First-principles data

| crystal | space group | case | theory | remark | result |
|---|---|---|---|---|---|
| Ti3AlN2 | P63/mmc | on the lattice of Ti3GaN2 | HSE06 | - | DOS near E_F (about ±0.4 eV) 0.355 states/eV per atom |
| GaInPSb | P3m1, no. 156 | strained +4.5% in shear between [0001] and [1-100] | r²SCAN | - | calculated E_g^dir 0.276 eV |
| AgCuGa4 | P4/mmm | - | WC | doubtful: it includes the strain energy of another functional's geometry | formation energy -0.05 eV per atom |
| AlLa2 | P4/mmm, no. 123 | - | PBEsol | - | ρλ figure of merit for c-axis transport 25.13 10⁻¹⁶ Ω m² |